First-principles data

[DFT-r2SCAN] beta-Si3N4 (P63/m), C on Si's site, charge -2, C relaxed off the site: distance r(C–N) to the 4th nearest N (counting atoms neighbouring C or its site before relaxation) = 2.83 Å, k_stretch(C–N) for the 4th closest N to C among those adjacent to it or to its initial site = 0.0 eV/Å²